Computed values

With r²SCAN, we obtain for a neutral single vacancy (site 2 of 2) in dhcp aluminum (periodic cell with 36 atoms) an average outward relaxation of the first-neighbor shell around the defect of -0.026 Å and a largest atomic shift in the host crystal of 0.039 Å.
With PBEsol, we obtain for a neutral titanium-on-silicon antisite (site 3 of 4) in TiTaSi4 (space group Amm2) (periodic cell with 30 atoms) an average outward relaxation of the first-neighbor shell around the defect of 0.053 Å and a largest atomic shift in the host crystal of 0.147 Å.
With PBE+D3(BJ), we obtain for a neutral S vacancy (3-fold site) in P4S3Se3 (space group Cm) (30-atom cell) an average outward relaxation of the first-neighbor shell around the defect of 0.009 Å and a largest atomic shift in the host crystal of 0.134 Å.
With r²SCAN, we obtain for a neutral lead monovacancy (site 2 of 2) in Pb2MoWO8 (space group I-4) (periodic cell with 24 atoms) an average outward relaxation of the first-neighbor shell around the defect of 0.256 Å and a largest atomic shift in the host crystal of 0.823 Å.
With PBEsol, we obtain for a neutral nitrogen monovacancy (next to 1 Ga and 3 In) in InGa2N3 (space group P63mc) (periodic cell with 36 atoms) an average outward relaxation of the first-neighbor shell around the defect of -0.070 Å and a largest atomic shift in the host crystal of 0.199 Å.
Calculations on a neutral Ge vacancy (site 2 of 7) in Ge7Si (space group P3m1) (32-atom cell) with PBEsol yield an average outward relaxation of the first-neighbor shell around the defect of -0.326 Å and a largest atomic shift in the host crystal of 0.460 Å.
With PBE, we obtain for a neutral aluminum-on-gallium antisite in Zr4GaAlC2 (space group P-6m2) (periodic cell with 32 atoms) an average outward relaxation of the first-neighbor shell around the defect of 0.008 Å and a largest atomic shift in the host crystal of 0.087 Å.
Calculations on a neutral phosphorus-on-nickel antisite (11-fold site) in dinickel phosphide (space group P31m) (periodic cell with 27 atoms) with PBE yield an average outward relaxation of the first-neighbor shell around the defect of 0.037 Å and a largest atomic shift in the host crystal of 0.320 Å.
Calculations on a neutral N vacancy (site 1 of 3) in Sc5InN6 (space group P-3m1) (48-atom cell) with r²SCAN yield an average outward relaxation of the first-neighbor shell around the defect of 0.074 Å and a largest atomic shift in the host crystal of 0.079 Å.
With PBE, we obtain for a neutral nitrogen monovacancy (site 5 of 8) in GeSi2N4 (space group Pm) (periodic cell with 28 atoms) an average outward relaxation of the first-neighbor shell around the defect of -0.041 Å and a largest atomic shift in the host crystal of 0.074 Å.
With r²SCAN, we obtain for a neutral beryllium monovacancy in RbBe2BO3F2 (space group R32) (periodic cell with 36 atoms) an average outward relaxation of the first-neighbor shell around the defect of 0.110 Å and a largest atomic shift in the host crystal of 0.348 Å.
Calculations on a neutral Na vacancy (12-fold site) in Na2Be3S4 (space group P-6m2) (27-atom cell) with PBEsol yield an average outward relaxation of the first-neighbor shell around the defect of -0.018 Å and a largest atomic shift in the host crystal of 0.087 Å.